Calculated properties

At the r2SCAN+rVV10//rev-vdW-DF2 level, the reaction Ti(CH3CH(CH3)O)(NH)* → Ti(CH3CH(CH3)O)N* + H* on N/Ti-terminated TiN(100) (remark: the same calculation in rev-vdW-DF2 missed its lab check; the barrier may be too low, as DFT didn't follow the whole path) shows an E_a from the adsorbed reactant of 0.98 eV.

According to r2SCAN-D4/SMD//B3LYP-D4 with no outer waters, the aqueous-phase ligand substitution step [Pt(NH₃)₂(H₂O)₂]²⁺ + NH₃ ⇄ [Pt(NH₃)₃(H₂O)]²⁺ + H₂O (remark: the same calculation in ωB97M-V/SMD missed its lab check; the method's mean absolute error on like measurements is 8.8 log units) has a log stability constant (log₁₀ K) at 25 °C of 13.9.